crystal	symmetry	case	method	V/N [Å3/atom]
tetragonal Al5 Rh2 Ta1	I4/mmm	at p = 6 GPa	optB86b-vdW	14